Calculated properties

crystal  symmetry  system  functional  remark  result
Al2O3 film on the Ga-terminated GaAs(001) substrate  -  O atom (bonded to 4 Al at 1.82 to 1.94 Å; 5.8 Å into the amorphous Al2O3 from the interface) in a stack  HSE06 ΔSCF  atoms' shifts narrowly missed their lab check; one small model of the interface  O 1s chemical shift from the average binding energy in the bulk-like region of the amorphous Al2O3 0.64 eV
Mo on an outer site of N in free-standing monolayer MoSi2N4  -  -  rev-vdW-DF2  -  stable charge state at midgap Fermi level 0.00 e
(3-aminopropyl)triethoxysilane adsorbed on β-Si3N4(0001) with 6.0 F and 6.0 NH per nm²  -  adsorbed without dissociation, 0.67/nm²  HSE06-D3//r2SCAN+rVV10  not checked against measurements  adsorption energy (negative if bound) -0.99 eV
an adlayer of NH on Al/Sc-terminated Al3Sc(111)  -  1.16 nm² cell  rev-vdW-DF2  not checked against measurements  average formation energy per adsorbate at a coverage of 0.9 nm⁻², relative to gas-phase NH3 and H2 -1.20 eV; average formation energy per adsorbate at a coverage of 3.4 nm⁻², relative to gas-phase NH3 and H2 -1.31 eV; average formation energy per adsorbate at a coverage of 5.2 nm⁻², relative to gas-phase NH3 and H2 -1.25 eV; average formation energy per adsorbate at a coverage of 6.9 nm⁻², relative to gas-phase NH3 and H2 -1.23 eV; average formation energy per adsorbate at a coverage of 10.3 nm⁻², relative to gas-phase NH3 and H2 -1.18 eV
Si(110) covered with hydrogen except at the reacting site  -  band of the bend of SiH bonded to three Si (the lower in wavenumber of 2 such; one mode per cell) at the reacting site after the step Si2H5* → SiH* + SiH4(g) (at two bonded surface atoms (Si-Si2H5 and Si-H)), 1.3 nm² supercell  DFT (PBEsol)  the product may have lower forms  harmonic vibrational wavenumber ν̃ 566 1/cm
the gas-phase reaction HfCpCl3 + Si(OH)3(Si(OH)3) → Hf(Si(OH)3)CpCl2 + SiCl(OH)3  -  second reactant: a molecular model of an oxygen vacancy, which is an Si-Si bond; surface modeled: silica  PW6B95-D3(BJ)//ωB97X-D3(BJ)  not checked against measurements  ΔH of reaction at 298 K 75.0 kJ/mol
an extra Cl atom in amorphous Ti35Si22N43  -  in one cell, at the most stable site, with nearby atoms Ti 2.47, Ti 2.51, N 2.54, Ti 2.57, Ti 2.65, N 2.78, Ti 3.04 Å away  DFT (r2SCAN)  a most stable site has a host atom moved to another place, and a lower one may have been missed; a learned potential made the glass  Bader effective charge of Cl -0.76 e; approximate partial volume of Cl 9.9 Å3; change in the cell's magnetic moment on adding Cl 2.79 μB; max. displacement u_max of the host atoms (reached by Si) 1.85 Å
bulk CaF2  Fm-3m  etch reaction CaF2(s) + CH3COOH(g) → CaF(CH3COO)(g) + HF(g)  RPBE//r2SCAN+rVV10  only r2SCAN+rVV10 has a lab check's verdict  ΔE_rxn per atom removed (overall reaction) 2.92 eV
F segregated to the coincidence interface between Rh(111) and TiN(001)  -  area per solute 1.00 nm², supercell with 16:11 surface cells, rotation angle 4.3°, in-plane strains in TiN of 2.4% and -0.8%  DFT (r2SCAN)  this method missed its lab check; an idealized interface, with no sites tried inside the TiN; the host has moments that may be an artifact  Rice-Wang strengthening energy per solute atom (positive = strengthening, negative = embrittling), solute remaining on the TiN surface -2.92 eV; solute effect on work of separation, ΔW_sep per unit area, solute on the TiN cleavage surface -0.47 J/m²
amorphous InGaZnO4 with an O vacancy  -  independent structural model 2 with 168 atoms  HISS + transition-state theory with r2SCAN prefactors  a learned potential made the glass; not checked against measurements  lg(D / cm² s⁻¹) at 100 °C, Fermi level at EC, with trapping at charge 0 -21.3; lg(D / cm² s⁻¹) at 200 °C, Fermi level at EC, with trapping at charge 0 -17.0; lg(D / cm² s⁻¹) at 300 °C, Fermi level at EC, with trapping at charge 0 -14.3; lg(D / cm² s⁻¹) at 400 °C, Fermi level at EC, with trapping at charge 0 -12.5
gaseous CH3CHCO  -  at 10 Pa with 100 Pa N2 as the bath gas  unimolecular rate theory on CCSD(T)//PBE0-D3(BJ)  the same calculation in ωB97M-V missed its lab check on main-group rates; faster routes may be missing; the fastest channel needs a change of spin, so may be far slower  log10 of the upper-bound overall first-order rate of one-step unimolecular decomposition in s⁻¹ at 100 °C -24.1; log10 of the upper-bound overall first-order rate of one-step unimolecular decomposition in s⁻¹ at 200 °C -15.6; log10 of the upper-bound overall first-order rate of one-step unimolecular decomposition in s⁻¹ at 300 °C -10.2; log10 of the upper-bound overall first-order rate of one-step unimolecular decomposition in s⁻¹ at 400 °C -6.5; temperature at which the maximum estimate of the total one-step unimolecular dissociation rate reaches 0.01 s⁻¹ 595 °C
[In(OH)2(H2O)4]+ (solvent: water)  -  octahedral coordination, spin singlet  ωB97M-V/SMD//B3LYP-D4 with no outer waters  -  Wiberg bond index (WBI) between In and the hydroxo ligand 0.59; indium–water Wiberg bond order (WBO) 0.25
Cu (111), bare  -  reaction [C6H4N3]* + Hf(NMe2)4 → NMe2* + [C6H4N3]Hf(NMe2)3* (Hf(NMe2)4 = tetrakis(dimethylamido)hafnium) at a full inhibitor layer of benzotriazole (bound by benzotriazole → C6H4N3* + ½ H2; 4.7 per nm²), 1.48 nm² surface unit cell  optB88-vdW//r2SCAN+rVV10  not checked against measurements; a structure isn't fully relaxed; from a constrained structure, not a true saddle  ΔE‡ relative to the separated reactants 4.41 eV; activation barrier relative to the adsorbed state 5.29 eV
amorphous In-Ga-Zn oxide (In:Ga:Zn = 2:1:2)  -  O atom (bonded to 3 In and 1 Zn; 3.07 Å from the defect) at an O vacancy (charge +2; the missing O was bonded to 1 In and 3 Zn; nearest metals Zn at 1.8 Å, Zn at 2.7 Å, In at 3.1 Å, Zn at 3.5 Å and Ga at 3.6 Å)  DFT (r2SCAN)  not checked against measurements; a learned potential made the glass; includes a lasting rearrangement of the glass; without the cell's charged background, about 0.2 eV higher per unit of positive charge; with the core hole its sign may differ  initial-state O 1s core-level binding energy shift relative to the O average in the defect-free film 0.08 eV; initial-state O 1s core-level binding energy shift relative to the same atom in the defect-free structure 0.21 eV
gas-phase dissociative ionization e⁻ + MoO2Cl2(py) → MoO2Cl(py)⁺ + Cl + 2 e⁻  -  py: pyridine  ωB97M-V//ωB97X-D3(BJ)  not checked against measurements  thermochemical reaction threshold ΔE(0 K) 10.18 eV
silyl-transfer reaction Ta(CH3)3Cl2 + SiH4 → Ta(SiH3)(CH3)2Cl2 + CH4 in the gas phase  -  -  ωB97M-V//ωB97X-D3(BJ)  -  transmission coefficient κ (Eckart tunneling, highest TS, 100 °C) 1.9; transmission coefficient κ (Eckart tunneling, highest TS, 200 °C) 1.5; transmission coefficient κ (Eckart tunneling, highest TS, 300 °C) 1.3; transmission coefficient κ (Eckart tunneling, highest TS, 400 °C) 1.2
a free-standing (001) film of 6 cation layers cut from brookite (Pbca) TiO2  -  indexed on a 9.2 × 5.4 × 5.1 Å cell, with 5 HF taken up on each face per 50 Å² cell  r2SCAN+rVV10  not checked against measurements  E_surf (mean of both faces, relative to the crystal and free HF at 0 K) -1.10 J/m²; average adsorption energy E_ads per HF molecule, referenced to the clean slab (negative if favourable) -1.562 eV
freestanding (101)-oriented ZrO2 thin film 6 cation layers thick, cut from the ferroelectric orthorhombic Pca2_1 phase  -  spontaneous polarization along c, (1×2) supercell, 1 O²⁻/74 Å² shifted from the − face to the + face  HSE06 on r2SCAN+rVV10 geometries  this method missed its lab check; the k-mesh can miss a band edge  ionization energy from the bulk VBM at the positive polar surface 7.58 eV; ionisation potential from the bulk valence band maximum at the negatively polarised face 7.25 eV
2H-molybdenum diselenide  -  Cu interstitial defect (Cu_i)  DD-RSH-CAM  a lower state may be missing; a less sure level; may be too deep; less sure for a partly filled d or f shell; this method missed its lab check  transition level ε(0/+) measured from the VBM 1.12 eV; transition level ε(0/+) measured down from the CBM 0.26 eV
aluminum  Fm-3m  fully relaxed (111)[1-10] shear deformation  DFT (r2SCAN)  past the first instability in r2SCAN  E_strain at shear strain γ = 17.5% 51.2 meV/atom; E_strain at shear strain γ = 18.6% 56.3 meV/atom; E_strain at shear strain γ = 21% 67.3 meV/atom; E_strain at shear strain γ = 24.5% 82.1 meV/atom
Al,Ta co-doped antipolar orthorhombic Pbca Hf0.5Zr0.5O2 with 3.12% Al and 3.12% Ta on the cation sites  -  fully relaxed, single Hf15Zr15AlTaO64 SQS  r2SCAN+rVV10  -  effective coordination of Ta atoms 6.7; average bond length lav of Ta 2.047 Å; effective coordination of O atoms 3.4; average bond length lav of O 2.129 Å
SiHI adsorbed on Si-terminated tetragonal MoSi2(112)  -  -  optB88-vdW//rev-vdW-DF2  the same calculation in rev-vdW-DF2 missed its lab check  reaction energy to form it from the gases SiH4, HI and H2 -1.54 eV
Si dangling bond (backed by two O and one Si) with added NH2 near the interface of SiO2 on Si(110)  -  1.4 Å into the a-SiO2 from interface 1  hybrid DFT (HSE06)  one site in one model; the site was built around H, so may be tight; a lower structure may be missing; not checked against measurements  passivation reaction energy (negative if exothermic) exchanging atoms with N2 molecules and H2 molecules (Fermi level at mid-gap of Si) -2.80 eV; passivation energy with NH3, releasing 1/2 H2 (negative if exothermic, Fermi level at Si midgap) -1.69 eV
wurtzite aluminum nitride  P6_3mc  substitutional O impurity at the N site (O_N), charge 0, spin 1/2, about Cs symmetry, nucleus: Al with 4 N at 1.87 to 1.90 Å, 3.12 Å from the atom with the most spin, mean of 2 alike  PBEsol on HSE06 geometries  this charge is never the stable one  aluminum-27 nuclear quadrupole coupling eQV_zz/h 1.87 MHz; integrated spin magnetization in the atom's Voronoi volume 0.012 electrons
cation-deficient wurtzite AlN with 4.17% of cation sites vacant to compensate Ge on 12.5% of cation sites  -  zero stress, one Al40Ge6N48 special quasirandom structure (SQS), single-domain  DFT (r2SCAN)  not checked against measurements  piezoelectric constant e33 1.41 C/m²; piezoelectric constant e31 -0.52 C/m²; piezoelectric constant e15 -0.31 C/m²; effective e31 of a clamped film -0.90 C/m²
wurtzite AlN alloyed with B at 25% of the cation sites  -  fully relaxed, single Al36B12N48 SQS  DFT (LDA)  -  ε11^S (static, ⊥ c) 8.82; static dielectric constant along c at fixed strain 12.98
Cu in place of one Ru atom in the top plane of the Ru(0001) surface  -  -  rev-vdW-DF2  -  height of Cu relative to the top atomic plane of the clean surface 0.12 Å; Cu displacement from the ideal lattice site 0.12 Å; minimum Cu–Ru interatomic distance 2.68 Å; Bader charge of the copper atom 0.01 e; maximum relaxation distance of any host atom 0.04 Å
a-In2O3  -  O atom (bonded to 3 In; to 4 In without the defect; 3.44 Å from the defect) at an O vacancy holding one H (charge +1; as H on metal; the missing O was bonded to 4 In; nearest metals In at 1.8 Å, In at 2.6 Å, In at 2.6 Å, In at 3.6 Å and In at 3.6 Å)  LAK on r2SCAN geometries  such values missed their lab check; a learned potential made the glass; includes a lasting rearrangement of the glass  oxygen-17 quadrupolar coupling C_Q 4.68 MHz
gas-phase reaction Rh(iPr-amd)3 + H2 → RhH(iPr-amd)2 + HiPr-amd  -  iPr-amd: N,N'-diisopropylacetamidinato  ωB97M-V//PBE0-D3(BJ)  not checked against measurements  enthalpy change of the reaction at 298 K 67.4 kJ/mol; Gibbs free energy change of the reaction at 298 K and 1 bar 25 kJ/mol; Gibbs free energy change of the reaction at 500 K and 1 bar -3 kJ/mol; Gibbs free energy change of the reaction at 700 K and 1 bar -29 kJ/mol
SiF(CH3)3(a) → SiF(CH3)2(a) + CH3(a) on the molybdenum (110) surface  -  -  rev-vdW-DF2  a lower path, on which other bonds change too, may exist  transition-state Si–C bond length for the bond being broken 2.51 Å; magnitude of the TS imaginary frequency with the slab atoms held fixed 341 1/cm; net Bader charge on the adsorbate in the activated complex -0.20 e; ZPVE correction to the forward barrier height -0.15 eV
SiHCl3(ads) → SiCl3(ads) + H(ads) on TiSi2(111) (C54 phase, Si termination, Si precoverage 8.8 nm⁻²)  -  1.36 nm² surface supercell  harmonic transition-state theory on r2SCAN+rVV10//rev-vdW-DF2  the same calculation in rev-vdW-DF2 missed its lab check on clean surfaces' barriers  log10(k1/s⁻¹), forward step, T = 200 °C 3.0; log10(k1/s⁻¹), forward step, T = 300 °C 4.6; log10(k1/s⁻¹), forward step, T = 400 °C 5.7; 300 °C reverse rate constant per site at unit coverages, log10(k/s⁻¹) -1.5; log10 of the probability of reaction per surface impingement from the gas at 300 °C -8.5
gas-phase dissociative electron attachment e⁻ + SnMeI3 → SnI3⁻ + CH3  -  -  PBE0-D3(BJ)//ωB97X-D3(BJ)  not checked against measurements  thermochemical reaction threshold ΔE(0 K) -1.29 eV